DFT results

| formula | symmetry | theory | lowest q = 0 optical phonon frequency ν_opt (minus sign if imaginary) [cm⁻¹] |
|---|---|---|---|
| PtPd₅ | P6̄m2 | EAM (force field) | 35.91 |
| SrTiN₂ | R3̄m | DFT-PBEsol | -137.1 |